First-principles data

With MS-B86bl, we obtain for LuScS2Br2 (Pmm2, No. 25) a computed band gap E_g of 2.54 eV. Calculations on NaIBr2 (P63/mmc, No. 194) with PBEsol yield a cell volume per atom of 37.1 A^3/atom.